hybrid DFT (HSE06) gives a N self-interstitial adjacent to Mn on the Ga site in hexagonal gallium(III) nitride (charge +1, spin 2, about Cs symmetry, nucleus: Ga with 4 N at 1.89 to 1.91 Å, 3.54 Å from the atom with the most spin) (remark: a state with opposed spins is lower; not HSE06's ground state; the isotropic part lacks core polarization) a ⁶⁹Ga principal hyperfine coupling constant (smallest in magnitude) of -12.9 MHz, an intermediate-magnitude principal value of the ⁶⁹Ga hyperfine tensor of -13.1 MHz and a largest-magnitude principal value of the ⁶⁹Ga hyperfine tensor of -17.3 MHz.